Relaxed structures from a DFT study of these cases:
- Mg on Ga's site with added H near the interface of SiO2 on the polar faces of GaN
- Mg on Ga's site near the interface of SiO2 on the polar faces of GaN

They can include metastable forms and reference structures, such as a clean host or a free molecule. Learned potentials proposed many of the starting structures, and made any amorphous part.

A periodic cell (Ga78H7MgN75O73Si33, charge +1, net moment 1 μB), relaxed in r2SCAN:
267
Lattice="11.4786 0 0 -0.4415 11.4701 0 0.483 -0.349 25.1699" pbc="T T T"
N 2.294 8.849 0.422
N 8.451 7.203 0.503
N 4.587 11.112 0.596
N 9.374 4.181 0.69
N 6.243 4.882 0.737
N 3.215 5.733 0.707
N 0.106 6.48 0.7
N 5.402 8.01 0.675
N 1.88 0.46 0.838
N 0.998 3.466 0.838
N 10.7 9.562 0.819
N 7.714 10.352 0.838
N 10.306 1.186 0.898
N 7.191 1.922 0.885
N 4.098 2.718 0.947
Ga 1.866 7.064 1.243
Ga 10.244 7.734 1.243
Ga 4.062 9.345 1.205
Ga 3.708 0.879 1.339
Ga 11.114 4.74 1.349
Ga 8.012 5.433 1.253
Ga 7.19 8.547 1.315
Ga 1.018 10.089 1.307
Ga 6.753 0.111 1.377
Ga 8.971 2.43 1.427
Ga 2.751 3.991 1.417
Ga 4.989 6.204 1.36
Ga 0.555 1.702 1.491
Ga 5.87 3.179 1.502
Ga 9.446 10.888 1.487
N 8.056 5.492 3.243
N 1.881 7.049 3.229
N 10.238 7.775 3.237
N 4.079 9.316 3.208
N 6.742 0.115 3.336
N 3.666 0.888 3.321
N 11.138 4.723 3.312
N 4.975 6.251 3.307
N 7.178 8.532 3.271
N 1.008 10.071 3.271
N 0.572 1.675 3.414
N 8.942 2.435 3.382
N 5.858 3.178 3.418
N 2.754 3.969 3.352
N 9.406 10.843 3.412
Ga 6.316 4.98 3.944
Ga 3.189 5.766 3.907
Ga 0.106 6.524 3.894
Ga 8.495 7.258 3.929
Ga 5.402 8.053 3.911
Ga 2.335 8.817 3.917
Ga 10.731 9.538 3.941
Ga 1.902 0.374 3.959
Ga 10.278 1.166 4.019
Ga 7.183 1.891 4
Ga 4.074 2.674 3.989
Ga 0.989 3.471 3.988
Ga 9.369 4.236 3.955
Ga 7.625 10.31 3.965
Ga 4.533 11.077 3.951
N 1.884 0.38 5.916
N 7.168 1.903 5.94
N 4.068 2.693 5.944
N 0.987 3.46 5.924
N 9.365 4.239 5.911
N 6.307 4.975 5.893
N 3.183 5.753 5.858
N 0.113 6.524 5.872
N 8.491 7.268 5.894
N 5.404 8.037 5.891
N 2.332 8.831 5.877
N 10.732 9.554 5.898
N 7.62 10.316 5.92
N 4.534 11.09 5.912
N 10.277 1.159 5.968
Ga 4.945 6.225 6.426
Ga 8.93 2.447 6.536
Ga 5.853 3.199 6.547
Ga 2.738 3.988 6.547
Ga 11.14 4.734 6.526
Ga 1.889 7.051 6.492
Ga 10.253 7.79 6.537
Ga 9.398 10.816 6.546
Ga 6.74 0.117 6.571
Ga 3.641 0.89 6.556
Ga 0.583 1.671 6.564
Ga 8.046 5.502 6.584
Ga 7.176 8.543 6.584
Ga 4.089 9.317 6.587
Ga 1 10.082 6.575
H 5.857 6.827 8.276
N 5.07 6.185 8.443
N 1.94 7.068 8.427
N 6.75 0.117 8.532
N 3.622 0.931 8.508
N 0.605 1.688 8.523
N 8.918 2.452 8.466
N 5.849 3.184 8.499
N 2.741 4.051 8.494
N 11.148 4.723 8.473
N 10.264 7.793 8.494
N 7.211 8.536 8.525
N 4.044 9.388 8.518
N 9.426 10.818 8.497
N 8.029 5.497 8.558
N 0.983 10.107 8.555
Ga 10.269 1.175 9.021
Ga 0.166 6.529 9.004
Ga 7.171 1.911 9.141
Ga 4.048 2.734 9.073
Ga 9.383 4.216 9.132
Ga 4.51 11.141 9.139
Ga 1.895 0.405 9.233
Ga 0.986 3.473 9.191
Ga 3.202 5.812 9.184
Ga 8.505 7.29 9.21
Ga 2.327 8.836 9.156
Ga 10.73 9.545 9.216
Ga 7.671 10.311 9.169
Ga 6.308 4.883 9.278
Mg 5.409 8.211 9.416
N 10.228 1.193 10.897
N 0.232 6.535 10.869
N 3.984 2.78 10.957
N 7.123 1.956 11.09
N 9.361 4.213 11.069
N 3.259 5.801 11.09
N 2.368 8.819 11.107
N 7.732 10.361 11.125
N 4.517 11.166 11.13
N 0.907 3.446 11.213
N 8.501 7.279 11.191
N 1.919 0.421 11.29
N 6.216 4.957 11.269
N 10.779 9.494 11.256
N 5.454 8.1 11.463
Ga 11.108 4.859 11.616
Ga 4.098 9.377 11.641
Ga 6.789 0.157 11.714
Ga 0.424 1.584 11.719
Ga 8.917 2.425 11.676
Ga 10.343 7.604 11.687
Ga 9.523 10.917 11.694
Ga 3.736 1.066 11.753
Ga 5.718 3.119 11.759
Ga 2.726 4.03 11.796
Ga 8.021 5.461 11.784
Ga 1.899 7.024 11.792
Ga 1.078 10.049 11.929
Ga 4.925 6.295 12.034
Ga 7.266 8.629 11.968
O 10.631 6.06 13.058
O 10.956 0.344 13.191
O 4.885 2.05 13.214
H 2.741 4.023 13.321
H 1.706 6.898 13.299
O 8.946 2.017 13.439
O 6.213 11.275 13.45
O 8.191 5.308 13.568
O 7.51 8.963 13.743
O 1.489 9.773 13.664
O 4.8 6.271 13.853
Si 9.831 0.959 14.271
Si 9.611 5.593 14.258
Si 7.104 10.372 14.444
Si 4.966 2.44 14.823
O 8.502 11.172 14.789
O 6.081 3.636 14.873
O 3.199 8.081 14.875
Si 2.405 9.493 14.948
O 10.156 4.265 14.97
O 3.563 10.644 14.956
Si 3.932 6.663 15.158
O 3.516 2.945 15.321
O 9.63 6.844 15.281
O 2.785 5.514 15.384
O 10.601 1.703 15.476
O 5.43 1.208 15.747
O 0.989 3.514 15.708
O 6.115 10.254 15.735
Si 10.902 3.225 15.956
Si 2.497 4.031 15.963
O 7.377 5.853 16.03
Si 4.744 11.088 15.987
Si 6.788 4.325 16.167
O 1.553 9.549 16.305
Si 8.525 6.955 16.447
O 4.782 6.806 16.568
O 7.913 3.307 16.712
O 8.191 8.532 16.666
O 10.511 9.87 16.853
O 5.625 4.454 17.295
O 10.355 3.367 17.489
O 2.654 4.078 17.547
Si 0.503 9.585 17.509
Si 9.033 9.656 17.495
O 4.224 10.81 17.491
O 8.124 10.981 17.687
Si 5.277 5.939 17.872
O 9.124 6.472 17.87
Si 8.824 3.211 18.061
O 0.527 8.161 18.3
O 0.919 10.787 18.533
O 6.611 6.435 18.696
O 8.579 1.825 18.836
Si 2.756 4.862 18.938
O 4.074 5.812 18.939
Si 4.878 -0.166 19.019
Si 8.015 0.321 18.996
O 9.387 9.196 19.016
O 6.422 0.282 19.138
O 8.358 4.368 19.106
Si 8.145 5.977 19.069
O 1.465 5.802 19.197
O 3.991 1.173 19.272
Si 0.999 7.299 19.592
O 2.898 3.667 19.996
O 4.028 10.066 20.013
Si 1.192 -0.139 20.058
O 2.277 8.05 20.24
O 1.637 1.403 20.271
Si 3.114 2.1 20.281
O 8.145 11.076 20.343
Si 9.433 10.106 20.364
O 8.609 6.63 20.464
O 10.694 11.108 20.485
O 11.245 7.138 20.654
Si 2.87 9.384 20.936
O 1.68 10.472 21.061
Si 9.783 7.37 21.298
O 9.489 8.955 21.485
O 3.942 2.17 21.668
O 5.402 0.046 22.316
O 3.249 8.95 22.468
Si 4.824 1.464 22.79
O 9.677 6.753 22.825
O 5.725 8.947 23.393
O 4.918 4.45 23.497
O 11.067 4.565 23.526
O 1.131 7.628 23.485
O 6.03 2.242 23.562
O 9.765 2.21 23.614
O 8.37 4.409 23.616
O 2.323 5.02 23.554
O 6.975 6.545 23.645
O 1.121 1.188 23.723
O 7.785 -0.253 23.801
O 4.281 6.888 23.779
O 8.305 8.626 23.824
Si 2.28 8.696 23.764
O 9.912 10.639 23.82
Ga 5.601 10.682 23.781
O 3.709 0.975 23.929
Ga 0.755 5.884 23.903
Si 8.531 7.042 23.929
O 1.606 10.182 23.871
Si 9.793 3.752 24.032
Ga 6.614 4.023 23.954
Ga 10.855 0.882 24.088
Si 3.77 5.368 24.079
Si 5.735 7.546 24.071
Si 2.3 0.26 24.245
Si 8.444 10.16 24.234
H 7.658 1.536 25.029
H 1.485 3.062 24.983
H 11.127 9.336 24.972
H 4.66 2.394 25.102

A periodic cell (Ga78H7MgN75O73Si33, charge +2), relaxed in r2SCAN:
267
Lattice="11.4786 0 0 -0.4415 11.4701 0 0.483 -0.349 25.1699" pbc="T T T"
N 2.295 8.861 0.422
N 8.452 7.215 0.503
N 4.588 11.127 0.595
N 9.375 4.194 0.693
N 6.243 4.897 0.74
N 3.217 5.747 0.71
N 0.108 6.492 0.7
N 5.403 8.024 0.675
N 1.881 0.473 0.839
N 1.001 3.481 0.842
N 10.701 9.573 0.817
N 7.716 10.368 0.837
N 10.309 1.2 0.896
N 7.191 1.939 0.886
N 4.099 2.734 0.949
Ga 1.867 7.077 1.241
Ga 10.245 7.746 1.237
Ga 4.062 9.361 1.196
Ga 3.709 0.894 1.333
Ga 11.115 4.754 1.346
Ga 8.012 5.447 1.252
Ga 7.194 8.562 1.305
Ga 1.019 10.102 1.302
Ga 6.754 0.126 1.37
Ga 8.973 2.443 1.423
Ga 2.753 4.008 1.421
Ga 4.99 6.221 1.361
Ga 0.557 1.716 1.487
Ga 5.871 3.197 1.505
Ga 9.449 10.902 1.479
N 8.056 5.504 3.246
N 1.884 7.059 3.233
N 10.243 7.786 3.235
N 4.078 9.334 3.204
N 6.743 0.131 3.334
N 3.668 0.905 3.322
N 11.139 4.734 3.314
N 4.978 6.27 3.312
N 7.186 8.548 3.265
N 1.012 10.083 3.27
N 0.575 1.689 3.414
N 8.944 2.447 3.382
N 5.859 3.197 3.425
N 2.757 3.985 3.36
N 9.412 10.856 3.407
Ga 3.195 5.781 3.918
Ga 0.11 6.533 3.892
Ga 8.5 7.269 3.923
Ga 5.409 8.078 3.892
Ga 2.337 8.826 3.915
Ga 10.735 9.549 3.935
Ga 4.535 11.093 3.946
Ga 1.905 0.385 3.955
Ga 10.282 1.177 4.015
Ga 7.185 1.905 3.998
Ga 4.076 2.689 3.994
Ga 0.99 3.482 3.987
Ga 9.37 4.247 3.955
Ga 6.317 4.998 3.952
Ga 7.63 10.326 3.956
N 1.887 0.391 5.915
N 7.167 1.921 5.941
N 0.988 3.471 5.926
N 9.363 4.251 5.914
N 6.301 5.009 5.909
N 3.209 5.775 5.877
N 0.117 6.529 5.874
N 8.5 7.277 5.887
N 5.423 8.095 5.876
N 2.333 8.836 5.879
N 10.736 9.564 5.894
N 7.629 10.336 5.909
N 4.534 11.108 5.909
N 10.279 1.171 5.965
N 4.07 2.711 5.955
Ga 4.981 6.322 6.42
Ga 8.932 2.457 6.537
Ga 5.858 3.218 6.55
Ga 11.138 4.741 6.529
Ga 1.891 7.055 6.499
Ga 10.259 7.8 6.533
Ga 9.402 10.829 6.544
Ga 6.743 0.13 6.564
Ga 3.643 0.905 6.558
Ga 0.584 1.678 6.565
Ga 2.733 4.003 6.553
Ga 8.046 5.519 6.588
Ga 7.199 8.565 6.578
Ga 4.084 9.341 6.581
Ga 1.001 10.092 6.573
H 4.709 5.091 8.119
N 4.921 6.037 8.448
N 1.903 7.057 8.437
N 6.751 0.119 8.521
N 3.633 0.91 8.511
N 0.595 1.666 8.522
N 8.912 2.449 8.467
N 5.846 3.222 8.514
N 2.703 4.01 8.513
N 11.141 4.712 8.479
N 10.263 7.797 8.489
N 7.241 8.544 8.503
N 4.067 9.332 8.518
N 9.425 10.813 8.493
N 8.047 5.505 8.562
N 0.99 10.101 8.551
Ga 10.26 1.162 9.024
Ga 0.136 6.522 9.01
Ga 7.161 1.913 9.139
Ga 4.044 2.712 9.091
Ga 9.385 4.205 9.141
Ga 2.324 8.819 9.148
Ga 4.525 11.101 9.127
Ga 1.899 0.396 9.238
Ga 0.961 3.439 9.204
Ga 8.511 7.296 9.208
Mg 5.438 7.964 9.218
Ga 10.733 9.545 9.216
Ga 7.664 10.303 9.164
Ga 6.373 4.915 9.336
Ga 3.082 5.773 9.255
N 10.22 1.178 10.898
N 0.224 6.52 10.877
N 3.98 2.761 10.972
N 7.117 1.943 11.085
N 9.355 4.2 11.078
N 2.367 8.796 11.099
N 7.731 10.345 11.116
N 4.522 11.139 11.111
N 0.889 3.423 11.227
N 3.216 5.765 11.154
N 8.507 7.262 11.184
N 1.919 0.408 11.289
N 6.223 4.941 11.296
N 5.469 8.026 11.334
N 10.783 9.484 11.254
Ga 4.136 9.322 11.525
Ga 11.099 4.843 11.632
Ga 6.785 0.142 11.706
Ga 0.413 1.558 11.741
Ga 8.91 2.408 11.683
Ga 10.339 7.599 11.699
Ga 9.517 10.902 11.696
Ga 3.743 1.035 11.76
Ga 5.715 3.098 11.775
Ga 2.705 3.984 11.829
Ga 8.028 5.455 11.811
Ga 1.877 7.025 11.812
Ga 7.243 8.604 11.924
Ga 1.086 10.041 11.931
Ga 4.92 6.279 12.031
O 10.63 6.056 13.065
O 10.961 0.339 13.189
O 4.892 2.029 13.219
H 1.656 6.927 13.325
O 8.934 1.99 13.441
H 2.704 3.931 13.354
O 6.212 11.263 13.44
O 8.201 5.29 13.586
O 7.454 8.93 13.706
O 1.471 9.765 13.666
O 4.806 6.284 13.845
Si 9.824 0.935 14.274
Si 9.622 5.579 14.276
Si 7.091 10.342 14.429
Si 4.975 2.422 14.832
O 8.507 11.123 14.755
O 6.08 3.627 14.871
O 3.171 8.06 14.858
Si 2.395 9.484 14.948
O 10.179 4.244 14.959
O 3.56 10.627 14.957
Si 3.922 6.652 15.15
O 3.524 2.922 15.333
O 2.783 5.485 15.338
O 9.639 6.83 15.294
O 10.582 1.679 15.483
O 5.443 1.187 15.745
O 0.996 3.471 15.705
O 6.108 10.23 15.723
Si 10.905 3.2 15.959
Si 2.497 4.011 15.955
O 7.371 5.856 16.027
Si 4.742 11.069 15.988
Si 6.786 4.324 16.166
O 1.546 9.538 16.304
Si 8.522 6.953 16.451
O 4.761 6.793 16.562
O 7.918 3.312 16.706
O 8.191 8.532 16.651
O 10.506 9.872 16.852
O 5.62 4.451 17.29
O 10.357 3.361 17.487
O 2.648 4.107 17.535
Si 0.496 9.583 17.509
Si 9.027 9.656 17.49
O 4.223 10.797 17.491
O 8.116 10.98 17.677
Si 5.271 5.935 17.872
O 9.117 6.476 17.875
Si 8.823 3.21 18.06
O 0.519 8.161 18.302
O 0.919 10.785 18.529
O 6.605 6.433 18.69
O 8.576 1.823 18.829
Si 2.751 4.872 18.937
O 4.071 5.817 18.941
Si 4.875 -0.168 19.018
Si 8.009 0.321 18.988
O 9.375 9.193 19.01
O 6.417 0.286 19.132
O 8.356 4.367 19.104
Si 8.138 5.975 19.071
O 1.461 5.806 19.207
O 3.984 1.168 19.271
Si 0.992 7.304 19.596
O 2.896 3.665 19.981
O 4.03 10.067 20.017
Si 1.185 -0.137 20.052
O 2.267 8.057 20.248
O 1.623 1.408 20.26
Si 3.102 2.099 20.271
O 8.139 11.078 20.337
Si 9.424 10.105 20.358
O 8.599 6.626 20.468
O 10.689 11.1 20.48
O 11.238 7.142 20.658
Si 2.865 9.392 20.933
O 1.681 10.486 21.061
Si 9.774 7.373 21.294
O 9.473 8.956 21.483
O 3.918 2.172 21.668
O 5.416 0.069 22.308
O 3.247 8.967 22.471
Si 4.815 1.478 22.783
O 9.677 6.761 22.827
O 5.721 8.961 23.394
O 4.92 4.464 23.497
O 11.071 4.57 23.53
O 1.128 7.638 23.487
O 9.757 2.219 23.623
O 6.017 2.263 23.558
O 8.372 4.426 23.622
O 2.322 5.027 23.561
O 6.973 6.554 23.647
O 1.125 1.206 23.728
O 7.785 -0.238 23.804
O 4.281 6.899 23.779
O 8.299 8.636 23.83
Si 2.276 8.709 23.76
O 9.914 10.65 23.821
Ga 5.602 10.697 23.775
O 3.716 0.972 23.93
Ga 6.617 4.045 23.95
Ga 0.754 5.895 23.896
Si 8.531 7.051 23.926
O 1.595 10.192 23.877
Si 9.793 3.763 24.032
Ga 10.857 0.894 24.079
Si 3.768 5.38 24.08
Si 5.735 7.558 24.069
Si 2.3 0.269 24.243
Si 8.445 10.172 24.23
H 7.66 1.554 25.029
H 1.49 3.079 24.987
H 11.13 9.347 24.97
H 4.663 2.412 25.103

A periodic cell (Ga78H7MgN75O73Si33, charge +2), relaxed in r2SCAN:
267
Lattice="11.4786 0 0 -0.4415 11.4701 0 0.483 -0.349 25.1699" pbc="T T T"
N 2.295 8.847 0.422
N 8.452 7.2 0.503
N 4.589 11.109 0.595
N 9.375 4.179 0.692
N 6.244 4.881 0.737
N 3.217 5.731 0.706
N 0.107 6.478 0.698
N 5.403 8.008 0.674
N 1.88 0.457 0.838
N 1 3.465 0.838
N 10.7 9.558 0.82
N 7.716 10.35 0.839
N 10.309 1.183 0.898
N 7.194 1.921 0.885
N 4.099 2.716 0.945
Ga 8.013 5.431 1.25
Ga 1.867 7.063 1.237
Ga 10.244 7.731 1.238
Ga 4.063 9.343 1.199
Ga 3.709 0.876 1.332
Ga 11.116 4.739 1.344
Ga 7.191 8.544 1.309
Ga 1.019 10.086 1.302
Ga 6.754 0.108 1.372
Ga 8.974 2.428 1.423
Ga 2.752 3.991 1.413
Ga 4.99 6.204 1.357
Ga 0.557 1.7 1.487
Ga 5.872 3.178 1.498
Ga 9.448 10.886 1.483
N 8.058 5.49 3.244
N 1.882 7.047 3.229
N 10.24 7.772 3.237
N 4.08 9.314 3.208
N 6.744 0.113 3.335
N 3.668 0.886 3.32
N 11.141 4.721 3.312
N 4.977 6.249 3.307
N 7.18 8.53 3.271
N 1.009 10.068 3.271
N 0.574 1.674 3.414
N 8.944 2.433 3.382
N 5.86 3.175 3.416
N 2.756 3.966 3.351
N 9.408 10.841 3.412
Ga 6.319 4.977 3.942
Ga 3.191 5.763 3.905
Ga 0.109 6.521 3.891
Ga 8.498 7.255 3.928
Ga 5.404 8.05 3.909
Ga 2.338 8.813 3.915
Ga 10.734 9.534 3.939
Ga 4.536 11.074 3.948
Ga 1.904 0.37 3.956
Ga 10.281 1.163 4.016
Ga 7.186 1.887 3.998
Ga 4.076 2.671 3.986
Ga 0.992 3.468 3.986
Ga 9.372 4.233 3.953
Ga 7.627 10.307 3.963
N 1.885 0.38 5.915
N 7.169 1.902 5.939
N 4.069 2.693 5.944
N 0.989 3.46 5.925
N 9.366 4.24 5.911
N 6.308 4.975 5.892
N 3.184 5.753 5.859
N 0.114 6.524 5.873
N 8.492 7.268 5.895
N 5.405 8.037 5.892
N 2.332 8.831 5.878
N 10.733 9.554 5.899
N 7.621 10.315 5.92
N 4.534 11.09 5.91
N 10.278 1.158 5.967
Ga 4.946 6.225 6.425
Ga 8.93 2.447 6.536
Ga 5.854 3.199 6.547
Ga 2.74 3.988 6.547
Ga 11.141 4.735 6.526
Ga 1.889 7.052 6.493
Ga 10.253 7.791 6.539
Ga 9.397 10.817 6.547
Ga 6.739 0.117 6.571
Ga 3.642 0.891 6.555
Ga 0.584 1.672 6.564
Ga 8.046 5.502 6.584
Ga 7.175 8.544 6.585
Ga 4.088 9.318 6.586
Ga 1 10.083 6.577
H 5.849 6.833 8.28
N 5.068 6.183 8.443
N 1.939 7.069 8.43
N 6.75 0.117 8.533
N 3.621 0.931 8.508
N 0.606 1.689 8.522
N 8.917 2.453 8.466
N 5.849 3.185 8.498
N 2.74 4.052 8.497
N 11.149 4.724 8.474
N 10.264 7.794 8.497
N 7.211 8.536 8.526
N 4.044 9.39 8.517
N 9.427 10.818 8.497
N 8.029 5.498 8.558
N 0.983 10.108 8.557
Ga 10.271 1.175 9.023
Ga 0.166 6.528 9.006
Ga 7.172 1.911 9.143
Ga 4.049 2.732 9.075
Ga 9.384 4.216 9.134
Ga 4.51 11.142 9.143
Ga 1.896 0.407 9.239
Ga 0.986 3.471 9.196
Ga 3.204 5.812 9.185
Ga 8.505 7.289 9.214
Ga 2.328 8.837 9.16
Ga 10.731 9.546 9.222
Ga 7.673 10.311 9.172
Ga 6.308 4.883 9.279
Mg 5.41 8.216 9.423
N 10.225 1.196 10.897
N 0.229 6.541 10.871
N 3.98 2.786 10.959
N 7.12 1.958 11.089
N 9.361 4.216 11.07
N 3.255 5.807 11.094
N 2.369 8.824 11.111
N 7.731 10.362 11.127
N 4.514 11.17 11.131
N 0.901 3.45 11.218
N 8.5 7.281 11.191
N 1.917 0.426 11.292
N 6.215 4.958 11.267
N 10.777 9.497 11.259
N 5.452 8.103 11.467
Ga 11.103 4.864 11.625
Ga 6.785 0.162 11.719
Ga 0.418 1.585 11.732
Ga 8.914 2.428 11.681
Ga 10.339 7.609 11.699
Ga 4.098 9.384 11.657
Ga 9.52 10.922 11.701
Ga 3.734 1.071 11.763
Ga 5.715 3.122 11.767
Ga 2.722 4.033 11.797
Ga 8.017 5.465 11.788
Ga 1.896 7.032 11.789
Ga 1.074 10.057 11.936
Ga 4.927 6.299 12.039
Ga 7.263 8.63 11.976
O 10.627 6.071 13.059
O 10.957 0.353 13.191
O 4.886 2.048 13.212
H 2.73 4.031 13.323
H 1.687 6.906 13.299
O 8.938 2.012 13.438
O 6.208 11.254 13.447
O 8.193 5.308 13.567
O 7.51 8.957 13.747
O 1.489 9.779 13.665
O 4.808 6.267 13.853
Si 9.828 0.961 14.277
Si 9.611 5.596 14.264
Si 7.104 10.365 14.453
Si 4.967 2.44 14.826
O 3.195 8.076 14.846
O 8.504 11.167 14.781
O 6.081 3.636 14.869
O 10.162 4.263 14.957
Si 2.405 9.491 14.95
O 3.567 10.637 14.956
Si 3.93 6.662 15.154
O 3.514 2.945 15.314
O 9.631 6.846 15.284
O 2.781 5.511 15.361
O 10.596 1.705 15.478
O 5.429 1.205 15.744
O 0.989 3.51 15.705
O 6.115 10.253 15.741
Si 10.901 3.228 15.957
Si 2.495 4.031 15.958
O 7.377 5.857 16.024
Si 4.742 11.086 15.993
Si 6.787 4.328 16.165
O 1.556 9.534 16.306
Si 8.523 6.959 16.45
O 4.771 6.808 16.565
O 7.912 3.311 16.709
O 8.192 8.536 16.662
O 10.514 9.868 16.852
O 5.62 4.46 17.288
O 10.352 3.377 17.486
O 2.655 4.098 17.54
Si 0.504 9.579 17.511
Si 9.036 9.657 17.497
O 4.219 10.81 17.494
O 8.131 10.985 17.684
Si 5.274 5.944 17.872
O 9.122 6.476 17.872
Si 8.821 3.215 18.061
O 0.527 8.156 18.301
O 0.925 10.78 18.532
O 6.609 6.441 18.689
O 8.58 1.828 18.833
Si 2.757 4.869 18.939
O 4.074 5.821 18.939
Si 4.882 -0.168 19.022
Si 8.019 0.324 18.993
O 9.387 9.194 19.016
O 6.426 0.281 19.133
O 8.352 4.371 19.104
Si 8.141 5.98 19.069
O 1.466 5.802 19.209
O 3.996 1.17 19.281
Si 0.997 7.3 19.597
O 2.908 3.667 19.987
O 4.038 10.063 20.017
Si 1.194 -0.138 20.054
O 2.27 8.056 20.249
O 1.629 1.409 20.257
Si 3.108 2.1 20.276
O 8.149 11.08 20.342
Si 9.433 10.105 20.364
O 8.603 6.63 20.466
O 10.699 11.099 20.488
O 11.242 7.139 20.658
Si 2.872 9.39 20.934
O 1.693 10.49 21.063
Si 9.779 7.371 21.296
O 9.481 8.955 21.488
O 3.918 2.167 21.677
O 5.42 0.057 22.307
O 3.251 8.961 22.472
Si 4.816 1.464 22.785
O 9.68 6.752 22.826
O 5.724 8.947 23.392
O 4.923 4.453 23.493
O 11.071 4.555 23.528
O 1.133 7.622 23.483
O 6.016 2.249 23.563
O 9.758 2.203 23.623
O 8.374 4.411 23.619
O 2.323 5.012 23.557
O 6.974 6.539 23.646
O 1.125 1.19 23.728
O 7.786 -0.254 23.808
O 4.281 6.886 23.776
O 8.298 8.621 23.829
Si 2.278 8.695 23.759
O 9.915 10.634 23.825
Ga 5.602 10.681 23.774
O 3.717 0.951 23.93
Ga 6.619 4.032 23.948
Ga 0.755 5.88 23.893
Si 8.532 7.037 23.925
O 1.591 10.175 23.877
Si 9.794 3.747 24.031
Ga 10.857 0.878 24.081
Si 3.769 5.366 24.076
Si 5.736 7.543 24.067
Si 2.298 0.252 24.243
Si 8.445 10.156 24.233
H 7.665 1.533 25.028
H 1.486 3.06 24.983
H 11.128 9.333 24.973
H 4.665 2.392 25.1
